Relaxed structures from a DFT study of an N vacancy near the interface of Si3N4 on GaN(1-100)

They can include metastable forms and reference structures, such as a clean host or a free molecule. Learned potentials proposed many of the starting structures, and made any amorphous part.

A periodic cell (Ga160H36N299Si100, charge +1), relaxed in HSE06:
595
Lattice="12.7344 10.3688 0 -12.7344 10.3688 0 -0.7444 -0.0573 24.4299" pbc="T T T"
Ga 4.682 12.787 0.446
Ga 7.775 12.972 0.448
Ga -1.821 2.465 0.501
N 4.554 4.469 0.519
N -1.993 9.918 0.468
Ga -8.123 12.762 0.465
N 4.549 14.829 0.535
N -11.361 9.63 0.636
N 1.381 9.62 0.593
Ga 1.465 12.921 0.638
Ga -5.071 12.954 0.61
Ga 1.42 2.541 0.659
N -1.93 4.52 0.709
N -5.053 4.618 0.695
N 1.258 4.605 0.692
N 10.82 9.679 0.681
N -5.072 14.967 0.724
N 1.291 14.952 0.705
Ga -1.944 7.853 0.831
N 4.708 9.693 0.841
Ga -8.221 7.723 0.943
Ga -5.064 7.739 0.945
Ga 1.25 7.704 0.899
Ga 7.689 7.705 0.934
Ga 4.532 7.752 0.908
N -8.069 9.662 0.893
N -1.91 14.931 0.89
Ga -1.921 18.084 0.92
Ga 1.266 18.078 0.904
N 7.747 9.647 0.959
N -5.024 9.684 0.971
Ga -1.835 13.053 1.046
Ga -0.26 10.373 1.438
N -0.236 1.943 1.549
Ga 12.498 10.352 1.528
N 9.325 12.33 1.528
Ga 2.926 5.145 1.566
Ga 3.003 10.345 1.619
N -9.697 12.308 1.613
N -0.192 12.329 1.594
N 3.072 12.305 1.583
N -3.471 12.366 1.649
N 6.243 12.36 1.573
Ga 2.952 15.509 1.587
Ga 6.071 5.14 1.699
Ga -3.465 5.187 1.716
Ga -0.335 5.198 1.672
N 2.89 7.098 1.728
Ga -9.761 10.344 1.657
Ga -3.421 10.411 1.696
Ga 9.332 10.385 1.719
N -6.584 12.345 1.65
Ga 6.097 15.5 1.685
Ga -0.246 15.587 1.75
N -6.652 7.067 1.838
N -3.458 7.144 1.825
N 6.08 7.073 1.825
N -0.384 7.179 1.797
Ga -6.58 10.407 1.814
Ga 6.202 10.422 1.78
Ga -3.523 15.566 1.801
N 2.882 17.453 1.77
N -3.484 17.479 1.885
N -0.329 17.513 1.856
Ga -0.241 2.572 3.427
N 2.951 4.532 3.432
N -0.248 9.758 3.366
Ga 3.018 12.936 3.44
Ga 9.325 12.949 3.429
N 2.959 14.888 3.447
N -0.234 20.115 3.43
Ga 2.987 2.575 3.456
N -3.439 4.528 3.52
N -0.266 4.53 3.487
N -9.79 9.711 3.49
N -3.397 9.745 3.518
N 2.957 9.711 3.453
N 9.338 9.739 3.544
Ga -0.192 12.937 3.519
Ga 6.171 12.948 3.45
Ga -6.613 12.95 3.505
N -6.628 14.891 3.523
N -0.244 14.884 3.544
N 6.118 14.887 3.507
Ga 2.919 7.747 3.553
Ga -6.624 7.753 3.624
Ga -3.436 7.776 3.618
Ga -0.289 7.793 3.587
Ga 6.11 7.765 3.612
N -6.597 9.716 3.603
N 6.151 9.726 3.575
Ga -3.454 12.956 3.568
N -3.456 14.891 3.591
Ga 2.919 18.117 3.582
Ga -0.271 18.162 3.632
Ga 9.29 7.783 3.657
N -1.819 1.955 4.387
N 1.365 1.956 4.37
Ga 1.347 5.161 4.393
Ga 4.509 5.169 4.437
Ga -11.385 10.37 4.393
Ga -1.794 10.365 4.41
Ga 1.353 10.351 4.357
Ga 4.536 10.357 4.432
Ga 10.939 10.375 4.426
N -8.191 12.308 4.437
N -1.811 12.321 4.414
N 1.406 12.305 4.384
N 4.581 12.307 4.401
N 7.752 12.32 4.402
Ga 1.376 15.529 4.431
Ga 4.529 15.53 4.434
Ga -5.025 5.167 4.455
Ga -1.841 5.166 4.453
N -8.227 7.114 4.498
N -5.026 7.12 4.512
N -1.851 7.125 4.514
N 1.322 7.124 4.452
N 4.502 7.122 4.483
N 7.69 7.124 4.529
Ga -8.213 10.355 4.458
Ga -4.995 10.355 4.471
Ga 7.746 10.372 4.465
N -5.027 12.307 4.454
Ga -5.052 15.546 4.495
Ga -1.836 15.54 4.487
N -1.85 17.49 4.533
N 1.335 17.484 4.49
Ga 1.369 2.575 6.24
N 1.369 4.53 6.243
N -11.372 9.716 6.234
N -1.792 9.712 6.247
N 1.362 9.711 6.207
Ga -1.81 2.571 6.257
N -5.012 4.526 6.283
N -1.829 4.521 6.285
N 4.538 4.533 6.275
Ga -8.201 7.759 6.324
Ga -5.016 7.754 6.337
Ga -1.837 7.751 6.334
Ga 1.349 7.75 6.288
Ga 4.528 7.762 6.314
Ga 7.707 7.765 6.347
N -8.203 9.715 6.279
N -4.989 9.71 6.282
N 4.537 9.718 6.258
N 7.744 9.718 6.278
N 10.941 9.715 6.261
Ga -8.187 12.95 6.283
Ga -5.011 12.945 6.31
Ga -1.805 12.937 6.289
Ga 1.392 12.935 6.255
Ga 4.57 12.945 6.258
Ga 7.746 12.947 6.265
N -5.027 14.892 6.312
N -1.829 14.886 6.31
N 1.38 14.887 6.267
N 4.55 14.896 6.271
Ga 1.355 18.126 6.314
Ga -1.838 18.125 6.35
N -0.211 1.932 7.189
Ga -0.223 5.146 7.195
Ga -3.425 5.15 7.226
Ga 2.95 5.164 7.207
Ga 6.12 5.17 7.237
N -6.61 7.12 7.24
N -3.431 7.104 7.241
N -0.234 7.103 7.21
N 2.935 7.119 7.212
N 6.112 7.124 7.243
Ga -12.94 10.346 7.193
Ga -3.387 10.343 7.173
Ga -0.201 10.337 7.181
Ga 2.943 10.349 7.168
Ga -9.797 10.357 7.186
Ga -6.595 10.357 7.171
Ga 6.141 10.363 7.162
Ga 9.344 10.35 7.174
N -9.783 12.313 7.195
N -6.602 12.313 7.226
N -3.4 12.299 7.202
N -0.198 12.293 7.189
N 2.976 12.305 7.184
N 6.154 12.317 7.202
N 9.339 12.304 7.192
Ga -3.432 15.522 7.238
Ga -0.216 15.515 7.205
Ga 2.968 15.53 7.212
Ga 6.138 15.534 7.221
N -3.439 17.475 7.245
N -0.233 17.471 7.22
N 2.944 17.484 7.224
N -0.206 4.493 9.031
Ga -0.241 7.725 9.042
Ga -9.779 7.759 9.05
Ga 2.951 7.756 9.043
N -9.775 9.716 9.013
N -6.581 9.725 8.977
N -3.387 9.682 8.979
N -0.179 9.683 9.016
N 2.963 9.712 9
N 6.153 9.728 8.971
N 9.344 9.687 8.981
Ga -9.758 12.957 9.045
Ga 2.99 12.952 9.034
N -0.204 14.857 9.033
Ga -0.241 18.1 9.047
N -0.182 20.057 9.025
Ga -0.191 2.541 9.055
Ga -3.386 2.557 9.052
N -3.435 4.505 9.063
N 2.983 4.537 9.052
Ga -3.446 7.726 9.078
Ga -6.598 7.769 9.077
Ga 6.129 7.773 9.078
Ga -3.39 12.924 9.06
Ga -0.185 12.905 9.054
Ga -6.579 12.963 9.082
Ga 6.169 12.963 9.063
N -6.593 14.907 9.069
N -3.441 14.873 9.069
N 2.992 14.901 9.051
N 6.152 14.906 9.057
Ga -3.451 18.101 9.08
N -1.839 7.048 9.94
N 1.353 7.093 9.946
Ga -4.975 10.349 9.873
Ga -1.795 10.288 9.905
Ga 10.935 10.294 9.909
Ga -8.167 10.401 9.874
Ga 4.57 10.399 9.87
Ga 7.756 10.353 9.874
Ga -1.818 15.467 9.947
N -1.843 17.42 9.935
N 1.354 17.463 9.943
N -1.784 1.88 9.973
N 1.416 1.912 10.002
Ga -1.818 5.095 9.954
Ga 1.381 5.132 9.97
Ga -5.019 5.154 10.045
Ga 4.574 5.176 10.023
N -8.197 7.128 9.981
N -5.036 7.105 10.038
N 4.532 7.129 9.982
N 7.693 7.109 10.037
Ga -11.336 10.326 9.996
Ga 1.404 10.319 9.986
N -1.782 12.244 9.963
N -4.975 12.313 9.998
N 1.426 12.274 9.984
N 7.765 12.316 9.996
N -8.186 12.361 10.018
N 4.563 12.358 10.002
Ga -5.026 15.527 10.047
Ga 1.386 15.503 9.96
Ga 4.584 15.545 10.014
N -4.965 9.678 11.637
N 7.767 9.685 11.64
N -8.111 9.774 11.642
N 4.631 9.773 11.642
N -1.777 9.582 11.684
N 10.954 9.587 11.684
N -1.817 14.768 11.745
Ga -1.744 2.454 11.835
N -1.818 4.398 11.759
N 1.422 4.464 11.795
Ga -1.888 7.638 11.767
Ga 1.313 7.725 11.756
Ga -8.238 7.819 11.785
Ga 4.5 7.818 11.788
N 1.452 9.682 11.847
Ga -1.747 12.825 11.82
Ga 1.476 12.889 11.827
N 1.422 14.834 11.777
Ga -1.892 18.015 11.759
Ga 1.31 18.102 11.75
Ga 1.474 2.518 11.851
N -5.061 4.544 11.908
N 4.623 4.613 11.888
Ga -5.07 7.756 11.898
Ga 7.664 7.762 11.898
N -11.289 9.689 11.854
Ga -8.159 13.035 11.885
Ga -4.928 12.962 11.86
Ga 4.585 13.035 11.864
Ga 7.812 12.96 11.863
N -5.065 14.915 11.906
N 4.625 14.982 11.877
Ga -6.5 10.407 12.541
N -0.286 6.96 12.639
Ga -3.365 10.14 12.616
Ga 9.369 10.145 12.62
Ga 6.238 10.41 12.555
N 6.188 12.331 12.649
N -0.289 17.334 12.625
Ga -0.22 4.956 12.718
N 2.872 7.087 12.704
Ga -12.953 10.237 12.745
Ga -0.213 10.236 12.73
N -0.079 12.207 12.73
N -6.548 12.329 12.65
Ga -0.219 15.332 12.697
N 2.866 17.463 12.702
N -0.078 1.839 12.762
Ga -3.389 4.953 12.794
Ga 2.963 5.152 12.781
N -3.452 6.937 12.77
Ga -9.584 10.327 12.77
Ga 3.154 10.321 12.765
N -3.341 12.102 12.773
N 9.398 12.103 12.794
Ga -3.386 15.33 12.777
Ga 2.959 15.53 12.757
N -3.451 17.311 12.763
N -6.722 7.361 12.935
N 6.018 7.364 12.938
Ga -6.601 5.295 13.04
Ga 6.138 5.296 13.046
N -9.681 12.288 12.999
N 3.059 12.289 12.961
H -6.552 12.501 13.656
H 6.176 12.514 13.652
N 3.873 9.148 14.137
N -8.871 9.153 14.135
H -0.717 9.834 14.125
H -0.771 20.214 14.126
Si -10.045 7.974 14.226
Si 2.708 7.96 14.231
N -3.749 9.194 14.207
N 8.979 9.196 14.203
Si -0.275 7.416 14.307
N -0.266 14.397 14.328
Si -0.28 17.806 14.288
N -3.414 3.877 14.378
N -0.282 4.026 14.354
N 3.217 4.326 14.431
Si -3.437 7.537 14.448
Si -7.262 8.539 14.353
Si 5.486 8.541 14.36
N -6.348 9.953 14.362
N 6.396 9.961 14.384
Si -0.079 12.735 14.434
N -3.396 14.251 14.352
N 3.194 14.705 14.405
Si -3.436 17.912 14.442
Si -3.128 2.186 14.515
Si -0.075 2.368 14.47
Si -3.135 12.559 14.488
N 1.099 8.421 14.629
Si 2.942 13.021 14.625
N 1.081 18.828 14.61
Si -9.785 13.017 14.679
N -1.833 7.498 14.968
N -6.682 15.359 14.997
N 6.036 15.361 14.991
N -1.832 17.888 14.959
N -1.542 1.765 15.127
N -1.547 12.122 15.083
Si -4.845 10.037 15.173
Si 7.905 10.035 15.197
N 1.434 2.144 15.42
N 0.307 6.267 15.419
N 1.439 12.478 15.353
N 0.311 16.665 15.395
Si 4.52 4.406 15.545
N -4.295 6.316 15.503
H -1.543 11.187 15.47
Si 4.494 14.786 15.522
N -4.282 16.686 15.49
H -1.542 0.847 15.552
N -4.158 11.604 15.592
N 8.615 11.591 15.637
N 2.927 7.105 15.684
N 2.893 17.517 15.693
N -7.141 7.571 15.763
N 5.615 7.565 15.764
N 4.29 13.017 15.802
Si -3.515 15.053 15.835
Si -0.309 15.19 15.816
Si -3.534 4.676 15.863
Si -0.339 4.804 15.853
H -1.781 7.248 15.947
N -8.422 13.018 15.856
H -1.771 17.624 15.934
Si -5.963 6.293 16.035
Si 6.794 6.293 16.041
Si 1.322 7.398 16.086
Si 1.29 17.819 16.088
H -5.384 13.918 16.381
N -1.933 4.836 16.515
N -5.03 9.068 16.549
H 7.348 13.885 16.49
N -1.91 15.235 16.477
N 7.734 9.035 16.56
Si -8.526 7.113 16.699
Si 4.24 7.09 16.699
H -5.999 8.794 16.676
H 6.764 8.766 16.687
N -4.473 13.944 16.838
N -4.453 3.552 16.896
N 2.309 10.447 16.865
N -10.475 10.483 16.922
N 4.325 5.348 17.012
H 1.693 15.195 16.979
N 4.272 15.734 16.981
H 1.607 4.85 17.113
Si 1.68 12.09 17.081
N 0.752 14.858 17.149
Si 1.66 1.759 17.166
N 0.668 4.488 17.239
Si -4.093 12.265 17.243
Si 8.688 12.245 17.302
Si -8.252 12.61 17.53
Si 4.45 12.6 17.466
N 0.864 7.969 17.571
H -2.818 9.776 17.602
H 9.945 9.76 17.609
N 0.803 18.397 17.562
Si 1.104 9.68 17.791
N -0.623 9.918 17.758
N -6.122 6.237 17.903
N 6.642 6.253 17.921
Si -11.677 9.723 17.863
N -0.668 20.325 17.949
Si -4.2 9.481 17.956
Si 8.569 9.451 17.968
N 4.824 10.966 18.028
Si -1.835 5.338 18.119
N -8.889 8.089 18.093
N 3.884 8.083 18.082
Si -9.287 9.84 18.124
Si 3.481 9.833 18.095
N -7.928 10.96 18.071
N -2.58 12.478 18.092
N 2.872 12.857 18.133
Si -1.817 15.718 18.086
N 0.291 12.357 18.155
N -9.838 12.889 18.178
N 5.632 13.654 18.242
N 0.276 1.994 18.299
N -2.6 2.123 18.287
Si 5.43 5.061 18.282
N -1.806 7.038 18.264
N 7.782 11.03 18.312
N -4.984 11.052 18.335
N -7.025 13.64 18.329
Si 5.364 15.448 18.255
N -1.81 17.403 18.304
Si -0.626 8.216 18.383
Si -1.174 11.407 18.466
Si -0.642 18.589 18.464
Si 0.474 14.059 18.63
Si -1.209 1.052 18.719
Si 0.406 3.694 18.737
H 2.382 6.159 18.83
H 2.297 16.57 18.855
N -3.362 5.142 18.977
N -4.268 8.072 18.95
N 8.503 8.054 18.99
Si 6.25 10.644 19.021
N -3.311 15.442 18.973
Si -6.514 10.614 19.067
N -1.04 14.596 19.127
N -1.123 4.229 19.247
N 2.112 9.835 19.209
Si -5.862 7.481 19.255
Si 6.897 7.505 19.271
N -10.634 9.844 19.254
Si -2.602 13.814 19.313
Si -2.743 3.528 19.415
Si -3.167 6.854 19.358
Si 3.436 6.99 19.399
N -6.683 8.968 19.39
N 6.082 9.005 19.383
Si -3.166 17.158 19.395
Si 3.394 17.355 19.415
N 4.771 5.815 19.732
N 4.721 16.187 19.703
Si 2.825 2.88 19.893
N 1.619 4.167 19.923
H -5.224 4.345 19.881
Si 5.808 13.128 19.907
Si 2.777 13.212 19.859
N 1.606 14.504 19.896
N -0.165 8.421 20.002
Si -6.772 13.063 20.011
H -7.42 8.881 20.082
H 5.408 8.936 20.139
N -1.618 10.873 20.093
N -0.147 18.734 20.078
N 11.031 10.812 20.359
H -4.908 14.522 20.409
Si -11.258 8.934 20.53
Si 1.469 8.921 20.48
N 6.046 11.533 20.509
N -8.303 13.591 20.545
N 4.322 13.598 20.515
N -6.748 11.436 20.599
N 6.961 14.211 20.581
N -5.312 13.648 20.73
N -9.941 7.812 20.83
N 2.797 7.806 20.795
N -3.275 2.845 20.935
H -0.677 3.371 20.971
N -2.735 6.958 20.976
N -5.893 7.175 20.978
N 6.882 7.209 20.998
Si -0.882 9.601 21.036
N 2.098 12.148 20.996
Si -2.147 12.229 21.034
H -0.587 13.764 20.959
N -2.759 17.186 21.024
Si 4.694 4.779 21.117
N -10.553 12.216 21.069
Si 4.754 15.146 21.109
H -2.045 6.251 21.236
H -2.063 16.474 21.244
Si -0.878 19.864 21.16
H -5.753 6.218 21.262
H 6.611 6.296 21.314
H 2.738 11.465 21.374
Si -2.12 1.7 21.545
N -0.637 2.52 21.518
Si 1.719 4.967 21.476
H -9.868 11.636 21.538
N -0.666 12.907 21.503
Si 1.735 15.303 21.453
N -12.065 9.806 21.8
N 0.652 9.762 21.779
Si -4.709 3.249 21.872
N 3.314 5.15 21.923
N 3.326 15.552 21.886
Si 0.918 12.651 22.124
Si 0.941 2.319 22.152
Si -3.008 7.941 22.309
N -1.943 9.323 22.329
Si 5.896 11.375 22.295
Si -4.637 13.12 22.287
N 1.119 16.701 22.349
N 1.152 6.392 22.358
Si -5.914 8.221 22.407
Si 6.941 8.234 22.441
Si -6.994 11.275 22.373
N -3.261 11.917 22.374
Si -2.959 18.147 22.388
H -1.217 3.947 22.457
Si 2.601 7.457 22.493
N -4.375 9.052 22.534
H -1.199 14.18 22.531
Si 2.566 17.772 22.51
N -1.769 19.387 22.525
N 8.511 8.989 22.645
N 1.185 14.24 22.648
N -7.129 15.201 22.625
N 1.153 3.922 22.667
N -7.135 9.502 22.699
N 5.742 9.572 22.679
N 5.558 15.203 22.681
N -4.303 4.641 22.838
N -1.311 4.895 22.83
N 7.116 12.486 22.906
N -1.303 15.117 22.942
N -4.24 14.712 22.975
N 2.657 9.182 23.091
Si -3.197 10.24 23.053
N -10.155 9.103 23.163
N 10.129 11.668 23.18
N -5.816 12.274 23.197
N -8.463 11.55 23.325
N 4.428 11.616 23.294
Si 0.299 5.214 23.424
Si 4.095 5.291 23.433
Si 9.825 9.996 23.372
Si -11.585 10.076 23.395
Si 1.171 10.067 23.359
Si 0.317 15.517 23.428
Si 4.056 15.643 23.434
Si -2.807 5.239 23.54
Si -5.768 5.331 23.516
Si 4.171 9.917 23.519
N 0.938 11.738 23.55
Si -5.71 15.616 23.505
N 0.982 1.39 23.569
N -2.829 6.926 23.647
N 3.763 6.932 23.644
N -5.876 7.024 23.64
N 6.919 6.959 23.628
Si -8.668 9.848 23.571
Si -2.79 15.458 23.643
N -9.031 6.897 23.688
N -2.875 17.126 23.734
H -0.018 6.836 24.064
H 0.02 17.197 24.077
H -5.845 9.886 24.42
H 6.937 9.854 24.407
